Computed values

crystal, functional, length of the newly formed Pt–Br bond in the first product [Å], Mayer bond index for the Pt-Br bond formed in the first product, Hirshfeld atomic charge of platinum in product 1 [e], r_H–C (new bond in product 2) [Å], Mayer bond order (MBO) of the newly formed H–C bond in the second product
reaction of Pt(CH2CHCH2)2 with HBr to form Pt(CH2CHCH2)Br and CH3CHCH2 in the gas phase, ωB97X-D3(BJ), 2.36, 0.95, 0.23, 1.10, 0.96